{"formula": "ZrV4Ru5 intermetallic", "sg": "P4/mmm", "case": "point defect H(i)^0, supercell size: 40 atoms, reference: pure elements", "xc": "PET-MAD-S 1.6 (machine-learned potential)", "formation energy [eV]": -0.27}
{"formula": "silver gold indium antimonide (AgAu2InSb2)", "sg": "P-4m2", "case": "point defect Vac(In)^0, 24-atom supercell", "xc": "HSE06", "density of states within about 0.4 eV of the Fermi level [states/eV per atom]": 0.315}
{"formula": "silver aluminum tin selenide (AgAlSnSe4)", "sg": "Imma", "xc": "PBEsol", "volume [Å³ per atom]": 23.6}
{"formula": "NbPtS3Se", "sg": "Pm", "case": "point defect Vac(S)^0 (site 1 of 3), 24-atom supercell", "xc": "LDA", "density of states within about 0.4 eV of the Fermi level [states/eV per atom]": 0.366}
{"formula": "palladium copper selenide (PdCu2Se4)", "sg": "Imma", "case": "point defect Vac(Se)^0 (next to 3 Cu and 1 Pd), 28-atom supercell", "xc": "MS-B86bl", "density of states within about 0.4 eV of the Fermi level [states/eV per atom]": 0.583}
{"formula": "As5In6P", "sg": "R3", "xc": "PBEsol", "volume [Å³ per atom]": 27.7}
{"formula": "Ru6Pt intermetallic", "sg": "C2/m", "case": "(100) slab, 8.8 Å slab", "xc": "vdW-DF", "work function [eV]": 4.40}
{"formula": "SrAg4 intermetallic", "sg": "I4/mmm", "case": "(100) slab, 4.3 Å slab", "xc": "v2-sregTM", "remark": "doubtful", "density of states within about 0.2 eV of the Fermi level [states/eV per atom]": 0.201}
{"formula": "tantalum niobium tungsten phosphide (TaNb2WP4)", "sg": "Pmm2", "case": "point defect Vac(P)^0 (next to 2 Nb and 4 W), 32-atom supercell", "xc": "r2SCAN", "density of states within about 0.4 eV of the Fermi level [states/eV per atom]": 0.385}
{"formula": "LaPdAl11 intermetallic", "sg": "P-1", "case": "point defect Vac(Al)^0 (next to 10 Al), 26-atom supercell", "xc": "HSE06", "density of states within about 0.4 eV of the Fermi level [states/eV per atom]": 0.360}
{"formula": "Al3As2GaP2", "sg": "Amm2", "xc": "DD-r2SCANH", "calculated widest gap near the Fermi level [eV]": 2.031, "calculated gap between filled and empty levels [eV]": 2.031}
{"formula": "Br2FY", "sg": "Immm", "case": "two-dimensional (2D) nanosheet, thickness 1 layer", "xc": "rVV10", "calculated band gap [eV]": 3.58}
{"formula": "Sc4Al3N7", "sg": "R3m", "case": "C substituting for N (site 2 of 7), 14.3% C", "xc": "r2SCAN+rVV10", "remark": "doubtful", "net spin moment of the cell [μB]": 0.070, "largest spin moment on one atom [μB]": 0.053}
{"formula": "Sr2Au3Ga4Bi intermetallic", "sg": "P-4m2", "case": "point defect Vac(Ga)^0 (site 1 of 3), 30-atom supercell", "xc": "v2-sregTM", "density of states within about 0.4 eV of the Fermi level [states/eV per atom]": 0.441}
{"formula": "MnFePt2Ni8", "sg": "C2/m", "xc": "rev-vdW-DF2", "density of states within about 0.4 eV of the Fermi level [states/eV per atom]": 1.179, "spin polarisation near the Fermi level [%]": -39.70, "largest spin moment on one atom [μB]": 3.323}
{"formula": "trirutile-type NiO6Ta2(001)", "case": "13.5 Å slab", "xc": "HSEsol", "largest spin moment on one atom [μB]": 1.751}
{"formula": "KCaAs", "sg": "P4/nmm", "case": "(100) surface, 5.1 Å film", "xc": "HSE03", "calculated band gap [eV]": 1.02}
{"formula": "As2CdGeRb(010)", "sg": "P-1", "case": "15.6 Å slab", "xc": "r2SCAN", "ionization potential [eV]": 3.84}
{"formula": "palladium chromium oxide (PdCrO4)", "sg": "Cmmm", "case": "(100) slab, 9.4 Å slab", "xc": "r2SCAN", "density of states within about 0.2 eV of the Fermi level [states/eV per atom]": 0.353, "spin polarisation near the Fermi level [%]": 83.75, "largest spin moment on one atom [μB]": 2.106}
{"formula": "Gd2Hf2O7", "sg": "Fd-3m", "xc": "HSE06", "calculated widest gap near the Fermi level [eV]": 4.860, "calculated gap between filled and empty levels [eV]": 4.860, "largest spin moment on one atom [μB]": 6.929}
{"formula": "YNiZn3 intermetallic", "sg": "P21/m", "xc": "SevenNet-l3i5 (machine-learned potential)", "formation energy [eV per atom]": -0.36}
{"formula": "As3Ga5InP3", "sg": "Pmm2", "xc": "PBEsol+D3(BJ)", "calculated widest gap near the Fermi level [eV]": 0.737, "calculated gap between filled and empty levels [eV]": 0.737}
{"formula": "Ac2BrGe2IMg2", "sg": "P2/m", "xc": "PET-OMat-S (machine-learned potential)", "remark": "doubtful: it includes the strain energy of another functional's geometry", "formation energy [eV per atom]": -1.05}
{"formula": "CaHfV2O8", "sg": "I-4m2", "case": "(100) surface, 3.5 Å film", "xc": "r2SCAN", "electron affinity [eV]": 4.36}
{"formula": "Ca3ZnAl3Ge2", "sg": "P-62m", "xc": "MACE-MPA-0 (machine-learned potential)", "elastic constant C44 [GPa]": 40.94, "Poisson's ratio (Hill average)": 0.244, "longitudinal speed of sound in a polycrystal [km/s]": 5.121, "transverse speed of sound in a polycrystal [km/s]": 2.980, "elastic Debye temperature [K]": 357.0}
{"formula": "OS2W", "sg": "P6/mmm", "xc": "LDA", "density of states within about 0.4 eV of the Fermi level [states/eV per atom]": 0.387}
{"formula": "vanadium cadmium bromide (V2CdBr6)", "case": "point defect Ti(V) in a sheet, on 1 of 10 sublattice sites", "xc": "HSE06", "ionization potential [eV]": 5.63}
{"formula": "magnesium vanadium nitride (MgVN2)", "sg": "R-3m", "case": "(10-10) slab, 4.2 Å slab", "xc": "r2SCAN+D3(BJ)-ATM", "remark": "doubtful: it includes the strain energy of another functional's geometry", "surface energy [J/m²]": 3.38}
{"formula": "barium lanthanum palladium antimonide (BaLaPd2Sb2)", "sg": "P-3m1", "case": "(11-20) slab, 9.1 Å slab", "xc": "r2SCAN", "mean distance to the nearest neighbour [Å]": 2.869, "distance between the film's outermost nuclei [Å]": 6.959, "shortest distance between two atoms [Å]": 2.706}
{"formula": "H2S2Sr", "sg": "P-3m1", "case": "point defect Vac(H)^0, 45-atom supercell", "xc": "PBEsol+SOC", "remark": "doubtful: differences from other cells or methods may come from unequal k-meshes, smearings or other settings", "largest spin moment on one atom [μB]": 0.442}
{"formula": "AtLaO", "sg": "P4/nmm", "case": "two-dimensional (2D) nanosheet, 2 monolayers", "xc": "rev-vdW-DF2", "cleavage energy [J/m²]": 0.24}
{"formula": "Mg3Zn5O8", "sg": "Fmm2", "case": "Au substituting for Mg (site 2 of 2), 1 in 6", "xc": "HSE06+D3(BJ)", "calculated widest gap near the Fermi level [eV]": 1.570, "calculated gap between filled and empty levels [eV]": 1.570, "net spin moment of the cell [μB]": 1, "largest spin moment on one atom [μB]": 0.501}